Calculated properties

Formula  Space group  Case  Functional  Remark  Result
VCrCo6  P-6m2  -  PET-OMat-S (machine-learned potential)  -  volume 10.7 Å³/atom
InGa6P3As4  R3m  (0001) biaxial strain, ε = +3%  r2SCAN  -  mean electron mass 0.12 m_e
WIr2Co  Cmcm  -  PBEsol+DMFT  -  largest lasting moment of a d shell in the paramagnet 0.274 μB; largest instantaneous moment of a d shell 1.490 μB; mass enhancement of the quasiparticles 1.238
Si5GeC4  Imm2  under uniaxial strain of +2% in the [100] direction  r2SCAN  -  density of states within about 0.2 eV of the Fermi level 0.069 states/eV per atom; energy relative to the unstrained cell 4.470 meV/atom; uniaxial stress, positive in tension 6.230 GPa
Mg2CdZnO4  P3m1  -  evGW@r2SCAN  -  calculated smallest direct gap 2.923 eV
Sn5S6Te4  P3m1  (0001) biaxial strain, ε = -0.8%  r2SCAN+D3(BJ)  doubtful  energy relative to the unstrained cell 1.237 meV/atom
BaInAlF6  P312  -  WC  -  calculated smallest direct gap 4.165 eV
In4NPBi2  P3m1  -  PET-MAD-S 1.6 (machine-learned potential)  without LO-TO splitting  top optical phonon 509 cm-1
Al4BP5  I-4m2  keeping the Ga4BP5 lattice  MACE-MPA-0 (machine-learned potential)  -  elastic constant C44 60.13 GPa; Poisson's ratio (Hill average) 0.309; longitudinal speed of sound in a polycrystal 8.058 km/s; transverse speed of sound in a polycrystal 4.238 km/s; elastic Debye temperature 530.5 K
LiCd2AlTe4  I-42m  -  PBEsol  -  lowest optical phonon at the zone centre (negative if imaginary) 40.57 cm⁻¹
L10 TiAl  -  applied [110]–[001] shear of +1.5%  v2-sregTM  -  density of states within about 0.2 eV of the Fermi level 0.869 states/eV per atom; mean Fermi velocity 3.778 10⁵ m/s
ZnAl4P4S  R3m  -  PBEsol  -  static permittivity 10.4
Mo2CrRhN  P4/mmm  -  MN15-L  doubtful  net moment 0.19 μB/atom
FeMnPt3Ni  P4mm  2 GPa  MGGAC  not the ground state  density of states within about 0.2 eV of the Fermi level 0.732 states/eV per atom; spin polarisation near the Fermi level -62.01 %; largest spin moment on one atom 4.081 μB
MnTiF6  P-1  -  PBEsol  -  net moment 0.00 μB/atom
VNi2Se6  C2/m  keeping the VNi2Te6 lattice  r2SCAN+rVV10  -  net moment 0.18 μB/atom